Task: estimate the HSE result for the N-decorated V_O near the interface between the (100) face of orthorhombic HfO2 and amorphous SiO2 (0.7 Å into the orthorhombic HfO2 from interface 1) (remark: one site in one model; a lower state of another sort isn't counted; not checked against measurements).
Answer: binding energy Eb referenced to an isolated N atom, positive for a bound state, with the defect charge unchanged at +2 1.99 eV and binding energy (positive if bound) relative to a free N atom (Fermi level at mid-gap of orthorhombic HfO2) 2.85 eV

Task: estimate the r2SCAN ΔSCF result for an In atom (neighbours O at 2.07, 2.16, 2.18, 2.20, 2.27 and 2.45 Å; nearest metal In at 3.12 Å) in amorphous In-Zn oxide (In:Zn = 2:1) (defect-free, quenched sample 3) (remark: not checked against measurements; a learned potential made the glass).
Answer: In 3d chemical shift in binding energy, referenced to the average of all In sites in the defect-free film -0.34 eV

Task: estimate the r2SCAN+rVV10 result for the reaction Ge-Se + HCl → Ge-Cl + H-Se of one molecule with one Ge-Se bond in GeSe2 (amorphous) (at one 2.5 Å bond picked for a low transition state, with the attacked Ge bonded to 3 Se, and the leaving Se to 2 Ge at an angle of 93° to the bond) (remark: a learned potential made the glass).
Answer: calculated HOMO–LUMO gap at Γ of the initial molecule-free cell 1.28 eV, calculated HOMO–LUMO gap of the reactant-complex cell at Γ 1.27 eV, calculated electronic gap of the cell at k = 0 in the transition state (TS) 1.41 eV and calculated Eg(Γ) of the product cell 1.25 eV

Task: estimate the r²SCAN result for a complex of aluminum replacing zinc and lithium replacing zinc in ZnSe (charge 0, Cs symmetry, local vibrational mode: the 5th highest of 6).
Answer: mode kinetic energy fraction on the defect Al 0.78, mode KE fraction on one Se at 2.42 Å from defect Al (max. of 3 values) 0.09, mode kinetic energy fraction on the defect Li 0.04, 2nd highest kinetic energy distribution (KED) fraction among the 3 selenium atoms 2.42 Å from the defect's aluminum 0.03, 3rd highest kinetic energy distribution (KED) fraction among the 3 selenium atoms 2.42 Å from the defect's aluminum 0.03 and angle between ⟨111⟩ and the displacement of the defect Al atom 27 degrees

Task: estimate the r2SCAN+rVV10 on r2SCAN geometries result for an additional nickel atom in the amorphous AlN matrix (charge +1, Fermi level at mid-gap, mean over cells' lowest sites) (remark: not checked against measurements; a learned potential made the glass).
Answer: solution energy with bulk nickel as the reference state 1.27 eV and solution energy relative to an isolated Ni atom -3.58 eV

Q: What does HSE give for a complex of lanthanum replacing hafnium and a copper interstitial in monoclinic HfO2 (P21/c) (net spin 1 μB at charge +1 and 0 μB at charge 0) (remark: one vibration describes it poorly; such values missed their lab check)?
A: The mean number of phonons emitted (Huang–Rhys factor) on relaxing in charge state +1 from the charge 0 geometry is 71, the effective phonon frequency ħΩ for charge state +1 in the +1/0 configuration coordinate diagram is 23 meV, the mean number of phonons emitted (Huang–Rhys factor) on relaxing in charge state 0 from the charge +1 geometry is 69, the effective phonon frequency ħΩ for charge state 0 in the +1/0 configuration coordinate diagram is 18 meV and the emission bandwidth at 0 K for electron capture by a center of charge +1 is 0.44 eV.

Q: What does r2SCAN-D4//ωB97X-D3(BJ) give for the gas-phase dissociative electron attachment e⁻ + SiMe3(hfac) → SiMe3⁻ + hfac (hfac: hexafluoroacetylacetonato) (remark: not checked against measurements)?
A: The thermochemical onset at 0 K is 3.67 eV.

Task: estimate the rev-vdW-DF2//r2SCAN+rVV10 result for the reaction Sn(CF3COO)3* + F* + CF3COOH(g) → Sn(CF3COO)4* + HF(g) at a top Sn atom (originally bonded to 5 O and 1 F) on fluorinated (110)-oriented rutile SnO2 with a surface fluorine concentration of 9.3 atoms nm⁻² (1.29 nm² cell) (remark: not checked against measurements; a state may be metastable; sensitive to the slab's thickness).
Answer: energy of reaction for ligand uptake 1.32 eV

Q: What does HISS give for interstitial Ag in α-Al2O3 (R-3c) (net spin 1 μB at charge 0 and 0 μB at charge -1, in a metastable form at charge 0) (remark: one charge is never the lowest (negative U); such values missed their lab check)?
A: The vertical PL energy, conduction band electron captured by the defect at q = 0 is 0.45 eV, the vertical photoionisation energy for electron release from charge state -1 is 4.47 eV, the vertical photoluminescence energy for hole capture at charge -1 is 4.98 eV and the vertical excitation energy from the VBM to the defect level, initial charge state 0 is 9.00 eV.

Task: estimate the rev-vdW-DF2 result for Si3H8 on NiSi2(111) with Si termination and an Ni precoverage of 15.6 per nm² (1.15 nm² cell) (remark: this method missed its lab check on clean surfaces; an adsorbate has partly split; it may split as it lands).
Answer: surface binding energy of the adsorbate, Eb (negative if bound) -3.30 eV

Task: estimate the r²SCAN result for an O atom (bonded to 2 Ga; to 2 In and 1 Ga without the defect; 1.82 Å from the defect) at an O vacancy (charge +2; the missing O was bonded to 2 Ga and 1 Zn; nearest metals Ga at 1.7 Å, Ga at 2.3 Å, Zn at 2.5 Å, Ga at 3.4 Å and Zn at 3.7 Å) in amorphous In-Ga-Zn oxide (In:Ga:Zn = 2:3:1) (remark: not checked against measurements; a learned potential made the glass; includes a lasting rearrangement of the glass; without the cell's charged background, about 0.2 eV higher per unit of positive charge; with the core hole its sign may differ).
Answer: initial-state O 1s core-level shift (CLS) from the mean O binding energy in the defect-free film -0.08 eV and ΔEB(O 1s, initial state) with respect to the same site in the defect-free cell 0.09 eV

Q: What does r²SCAN give for vacancy-mediated cadmium diffusion in Mo3Si (Pm-3n) (on Mo's site, paired with a vacancy of Mo)?
A: The net Bader charge of the Cd atom in the transition state is -0.03 e, the magnetic moment of Cd at the transition state is 0 μB, the defect relaxation volume in the saddle-point configuration is 3.0 Å3, the shortest Cd-Mo interatomic distance at the saddle point is 2.63 Å and the shortest Cd-Si interatomic distance at the saddle point is 2.65 Å.

Q: What does ωB97M-V/SMD//B3LYP-D4 give for the third transition state in the aqueous cleavage of the Ge-N bond of GeF3-NHGe(OH)3 (a cluster model of the oxidised surface of a nitride of Ge) by OH⁻ (3 further explicit waters, etchant at 1 mol/L, associative path; at this point: Ge-O forms)?
A: The Wiberg index of the scissile Ge–N bond to the leaving group is 0.78, the q_IAO(central Ge) is 1.78 e, the charge of the departing N atom in the intrinsic atomic orbital basis is -1.09 e and the Ge-O Wiberg bond order (forming bond) is 0.10.

Task: estimate the r2SCAN molecular dynamics result for one impact of a neutral 25 eV Ne atom on free monolayer of h-BN (incident along the normal, aimed at a point 0.1 Å from the highest B atom, on a line that passes 0.10 Å from B at the top and 1.38 Å from N at the top, slab at 0 K) (remark: not checked against measurements; one trajectory, not a mean).
Answer: number of broken bonds remaining in the slab 0.00

Task: estimate the HSE result for a complex of oxygen replacing phosphorus and silicon replacing gallium in GaP (charge -1, spin 1/2, about C1 symmetry, nucleus: Ga with 4 P at 2.37 to 2.39 Å, 4.25 Å from the atom with the most spin) (remark: this charge is never the stable one; the isotropic part lacks core polarization).
Answer: smallest-magnitude principal value of the ⁶⁹Ga hyperfine tensor 189 MHz, gallium-69 hyperfine parameter along the principal axis of second-strongest coupling 192 MHz and largest-magnitude principal value of the ⁶⁹Ga hyperfine tensor 205 MHz

Task: estimate the harmonic transition-state theory on r2SCAN+rVV10//rev-vdW-DF2 result for the reaction IrCl(CO)3* → Ir(CO)3* + Cl* on Si-terminated IrSi(011) (axes b < a < c) precovered with 10.2 H per nm² (1.57 nm² cell) (remark: the same calculation in rev-vdW-DF2 missed its lab check on clean surfaces' barriers; the layer rearranges into a higher form than its reference, and a lower one may exist; may be too fast, as any rise to the separated fragments isn't counted).
Answer: log10 of the forward rate coefficient in s⁻¹ at 200 °C 6.2, log10 of the forward rate coefficient in s⁻¹ at 300 °C 7.1 and log10 of the forward rate coefficient in s⁻¹ at 400 °C 7.6

Task: estimate the r²SCAN result for an O atom (bonded to 1 In, 1 Ga and 2 Zn; 3.36 Å from the defect) at an O vacancy (charge +2; the missing O was bonded to 1 In, 2 Ga and 1 Zn; nearest metals In at 2.3 Å, Zn at 2.4 Å, Ga at 2.6 Å, Ga at 2.7 Å and Ga at 3.1 Å) in amorphous indium gallium zinc oxide with an atomic ratio of In:Ga:Zn = 3:2:1 (remark: such values missed their lab check; a learned potential made the glass).
Answer: C_Q(¹⁷O) -2.57 MHz and EFG asymmetry parameter η 0.33

Task: estimate the ωB97M-V with measured sublimation enthalpies and rev-vdW-DF2's formation energy of the solid result for the reaction 2 Ni(CH2CHCH2)Cp(g) + 2 SiHCl3(g) → Ni2Si(s) + 2 CpH(g) + SiCl2(g) + 3 C2H2(g) + 4 HCl(g) (remark: this method missed its lab check).
Answer: enthalpy change of the reaction at 298 K 6.87 eV

Q: What does G0W0@ωB97X-D3(BJ)//ωB97X-D3(BJ) give for gaseous Rh(NH2) (name: amidorhodium) (remark: not checked against measurements)?
A: The binding energy of occupied level 1, counted from the highest, with levels of like energy grouped is 7.4 eV, the binding energy of occupied level 2, counted from the highest, with levels of like energy grouped is 7.8 eV, the binding energy of occupied level 3, counted from the highest, with levels of like energy grouped is 7.8 eV, the binding energy of occupied level 4, counted from the highest, with levels of like energy grouped is 8.2 eV, the binding energy of occupied level 5, counted from the highest, with levels of like energy grouped is 8.5 eV and the binding energy of occupied level 6, counted from the highest, with levels of like energy grouped is 8.7 eV.

Task: estimate the DD-RSH-CAM result for germanium replacing indium in Al3InP4 (P-43m) (an ordered alloy) (remark: this method missed its lab check).
Answer: donor level (+/0) above Ev 2.25 eV and donor level (+/0) below Ec 0.29 eV

Task: estimate the PBEsol on rescaled r2SCAN geometries result for an isolated [100] nanowire with a diameter of 1.2 nm, made of TaP (I41md) (24 atoms per repeat, as Ta12P12, 300 K, current along the wire) (remark: not checked against measurements; functionals differ widely on its moments; another spin state competes).
Answer: relative conductivity σ/σ_bulk (constant-τ approximation, same τ for both) 4.00 and percentage of ballistic conductance carried by majority-spin electrons 58 %

Q: What does binary-encounter-Bethe (BEB) theory on G0W0 levels//ωB97X-D3(BJ) give for gaseous SiF3(SH) (name: trifluoro(sulfanyl)silane) (remark: this method missed its lab check)?
A: The total electron-impact ionization cross section at the peak is 9.08 Å².

Task: estimate the r2SCAN+rVV10 result for the reaction F(g) → F(surface) on clean Cu(100) surface after uptake of 11.8 F atoms/nm² (1.01 nm² cell) (remark: this method missed its lab check; a rebuilt layer, which a real surface needn't reach).
Answer: avg. reaction energy, zero to current coverage -3.99 eV

Task: estimate the r2SCAN+rVV10 result for a surface Ge atom (bonded to 4 Ge, and to Ru of the adsorbate; 1.9 Å below the adsorbate-free surface's top heavy atom) beside intact adsorbed Ru(EtCp)2 on bare Ge(100) p(2×2) surface with tilted dimers (coverage 0.78 per nm²) (remark: partly dissociated, with a bond stretched by over 18%).
Answer: Ge-Ge bond length (min) 2.45 Å, upper end of the Ge–Ge bond-length range 2.50 Å and r(Ge_surf–Ru_ads) 2.73 Å

Task: estimate the r2SCAN+rVV10 result for a single rhodium adatom at an A-type step, with its square microfacet, on Au(111) (remark: the adatom is metastable, as it's lower once it enters or rearranges the surface).
Answer: minimum Au distance at the step's foot 2.63 Å, Bader charge at the foot of the step 0.18 e and absolute Hirshfeld spin magnetic moment at the base of the step 0.98 μB

Task: estimate the HSE06 at r2SCAN's lattice result for interstitial C next to interstitial F in 4H-SiC (P63mc) (4H polytype, charge -2, Cs symmetry, local vibrational mode: the only one found about its light atoms, mainly a stretch of C-C) (remark: further local modes may be missing).
Answer: harmonic frequency ω 1327 1/cm

Q: What does CCSD(T)//ωB97X-D3(BJ) give for gaseous InCl2(NEtMe) (name: dichloro(ethylmethylamido)indium) (remark: not checked against measurements; the ion is at best metastable)?
A: The adiabatic ionization energy is 8.06 eV.

Task: estimate the dielectric-dependent range-separated hybrid r2SCAN result for F_ad on the S-terminated surface of free-standing monolayer WSSe (Janus 2H) (remark: such values missed their lab check).
Answer: donor level (+/0) above Ev 0.98 eV, donor level (+/0) below Ec 1.78 eV, vacuum-referenced (+1/0) charge transition level -5.13 eV, acceptor level (0/-) above Ev 1.61 eV, acceptor level (0/-) below Ec 1.15 eV and vacuum-referenced (0/-1) charge transition level -4.51 eV

Task: estimate the r²SCAN result for a Zn atom (bonded to 4 O; to 5 O without the defect; 2.18 Å from the defect) at an O vacancy (charge 0; the missing O was bonded to 2 In and 2 Zn; nearest metals In at 1.5 Å, Zn at 1.8 Å, Zn at 2.2 Å, Ga at 3.0 Å and In at 3.1 Å) in amorphous indium gallium zinc oxide with an atomic ratio of In:Ga:Zn = 1:1:4 (remark: not checked against measurements; a learned potential made the glass; with the core hole its sign may differ).
Answer: initial-state Zn 1s core-level shift (CLS) from the mean Zn binding energy in the defect-free film 0.73 eV and ΔEB(Zn 1s, initial state) with respect to the same site in the defect-free cell 0.56 eV

Task: estimate the r2SCAN with a full core hole result for an O atom (neighbours Zn at 1.93 Å (which has 3 O), Zn at 1.99 Å (4 O), Zn at 2.03 Å (4 O), Zn at 2.04 Å (4 O)) in amorphous indium gallium zinc oxide with an atomic ratio of In:Ga:Zn = 2:1:3 (defect-free, quenched sample 7, 1 eV broadening, energy scale calibrated to ZnO's measured peak) (remark: not checked against measurements; a learned potential made the glass).
Answer: oxygen K-edge photoabsorption cross section at peak 1 of 3 1.18 Mb, O K-edge XANES peak height (absolute cross section, 2nd of 3 peaks) 0.84 Mb and O K-edge NEXAFS cross section at the 3rd of 3 maxima 0.50 Mb

Q: What does BEEF-vdW on rev-vdW-DF2 geometries give for an ordered monolayer of the phosphonic acid C4H11O3P (R-PO(OH)2 → RPO3H* + ½ H2, R = butyl) on bare Ti(0001) (4.49 molecules per nm², 1 per cell) (remark: not checked against measurements; r2SCAN+rVV10's magnetism here may be an artefact; without spin, though the layer may be magnetic)?
A: The per-molecule reaction energy ΔEr (from the uncoated surface and gaseous reactant, ΔEr < 0 favorable) is -3.61 eV.

Q: What does HSE06 ΔSCF on r2SCAN geometries give for a complex of beryllium replacing gallium and phosphorus replacing nitrogen in GaN (charge +1, atom: P with 1 N at 1.89 Å, 1 Be at 2.14 Å and 3 Ga at 2.24 to 2.49 Å, part of the defect) (remark: such values missed their lab check, which had only other elements)?
A: The P 2p core-level binding energy shift relative to substitutional P on the Ga site in charge state +2 is -4.51 eV.